| Formula | Symmetry | Case | Method | Remark | Result |
|---|---|---|---|---|---|
| HF/anatase-TiO2(001) (coverage 7.0 nm⁻², clean starting surface) | - | reaction HF(g) → HF(surface, split or whole), 1.28 nm² surface cell | HSE06//r2SCAN+rVV10 | not checked against measurements; a rebuilt layer, which a real surface needn't reach; the starting surface has a lower form | mean reaction energy (from zero up to this coverage) -1.47 eV; mean reaction energy (from 5.5 per nm² up to this coverage) -0.93 eV |
| O vacancy with 2 H atoms added near the interface between orthorhombic Hf0.5Zr0.5O2(100) and amorphous SiO2 | - | 5.9 Å from interface 1, on the orthorhombic Hf0.5Zr0.5O2 side | HISS | one site in one model; a broken-symmetry spin state; not checked against measurements | binding energy (positive if bound) relative to 2 free H atoms (charge -2 before and after) 5.87 eV |
| W | Pm-3n | A15 structure, in shear on (001) along [110], other stresses relaxed | RPBE | the same calculation in r2SCAN missed its lab check; in r2SCAN an instability sets in before the peak | ideal shear strength (first peak of the true stress) 21.3 GPa |
| amorphous InGaZnO4 (a-InGaZnO4) | - | Zn atom (with a share of the trapped electrons; neighbours O at 1.97 and 2.03 Å; nearest metal Zn at 2.47 Å; 1.23 Å from the defect) at an O vacancy with one H 2.7 Å away (charge -1; as H on metal; the missing O was bonded to 1 In and 2 Zn; the metals nearest to the vacant site are Zn at 1.2 Å, Zn at 1.8 Å, In at 2.3 Å, Ga at 2.9 Å and Ga at 2.9 Å) | r2SCAN ΔSCF | not checked against measurements; a learned potential made the glass; metals trap two of the electrons, and in HSE06 such forms are almost never as stable as charge +1; without the cell's charged background, about 0.2 eV higher per unit of positive charge | core-level Zn 2p binding-energy shift (relative to its element's mean in the defect-free film) 0.46 eV |
| Zn4 adsorbed on single-layer 1T-PtSe2 | - | prior to any reaction with the substrate | r2SCAN+rVV10 | this method missed its lab check; the flat form isn't level | energy of the heaped or upright form less the flat-lying form 0.08 eV |
| Fe adatom at a close-packed Mo(110) step | - | - | transition-state theory on r2SCAN+rVV10 | this method missed its lab check on barriers; the slab's magnetism may be an artefact; the prefactor is assumed, and may be tenfold off | rate per path of descending the step by exchange (25 °C) 0.00016 s⁻¹; rate per path of descending the step by exchange (100 °C) 0.27 s⁻¹; rate per path of descending the step by exchange (250 °C) 1300 s⁻¹; rate per path of descending the step by exchange (400 °C) 140000 s⁻¹ |
| amorphous In-Ga-Zn-O (In:Ga:Zn = 5:1:3) | - | In atom (with a share of the trapped electrons; neighbours O at 2.07, 2.10, 2.26 and 2.29 Å; nearest metal In at 2.83 Å; 1.98 Å from the defect) at an O vacancy holding one H (charge -1; as H on metal; the missing O was bonded to 2 In and 2 Zn; nearest metals In at 1.7 Å, In at 2.0 Å, Zn at 2.3 Å, Zn at 2.9 Å and Ga at 3.6 Å) | HSE06 on r2SCAN geometries | such values missed their lab check, which had only other elements; a learned potential made the glass; it may ionize in a larger cell; metals trap two of the electrons, and in HSE06 such forms are almost never as stable as charge +1 | quadrupole coupling C_Q of ¹¹⁵In -285 MHz; field-gradient asymmetry η 0.60 |
| step Al(CH3)2* → Al(CH3)* + CH3* on the θ phase of CuAl2, (101) facet, Al/Cu-terminated | - | - | harmonic transition-state theory on r2SCAN+rVV10//rev-vdW-DF2 | the same calculation in rev-vdW-DF2 missed its lab check on barriers | log10 of the forward rate constant in s⁻¹ (200 °C) 8.2; log10 of the forward rate constant in s⁻¹ (300 °C) 8.8; log10 of the forward rate constant in s⁻¹ (400 °C) 9.2; log10 of the backward rate constant in s⁻¹ (300 °C, per site at unit coverages) 7.0 |